DFT (PBE) gives the (010) surface of Ti2SiGe in P-6m2 (3.5 Å film) (remark: doubtful: it includes the strain energy of another functional's geometry) a surface energy σ of 1.47 J m⁻².

r2SCAN+D3(BJ) gives NbMo₂WSe₈ in Pmm2, #25 an average nearest-neighbor distance around Mo (CN = 6) of 2.536 Å.

MACE-MPA-0+D3(BJ) (machine-learned potential) predicts that a 2D sheet of ordered GaSe₀.₅S₀.₅ in P3̄m1, #164 (4-layer slab) has a cleaving energy of 0.37 J m⁻².

DFT (PBEsol) predicts that the Hf₄N₃ (1 0 0) surface in I4/mmm, #139 (9.0 Å thick layer) has an E_vac − E_F of 2.86 eV.

SCAN gives H substituting for N (next to 3 Hf and 3 Zr) in HfZr2CN2 in P3m1 (1 in 8) (remark: doubtful: it includes the strain energy of another functional's geometry) a substitution energy of 3.18 eV.

DFT (PBEsol) gives Mg incorporated on the Li sublattice in Li₆CoCl₈ in I4/mmm, #139 (1 of 12 replaced) a lattice parameter a of 7.153 Å, a c-axis lattice parameter of 10.10 Å, a mean dopant–neighbour distance over the 6 closest atoms of 2.482 Å and a relative variation of the volume per atom of 0.384 %.

r2SCAN meta-GGA gives the Al₃AsSb₂ (0 1 0) surface in Imm2, #44 (12.7 Å thick layer) an avg. NN distance r_NN of 2.532 Å, a film thickness (nucleus to nucleus) of 11.12 Å and a minimum nearest-neighbour distance of 2.436 Å.

r2SCAN+SOC predicts that Pb substituting for Al (next to 10 Al and 2 Mo) in MoAl5 in C2/c (1 in 30) has a DOS near E_F (about ±0.4 eV) of 0.272 states/eV per atom.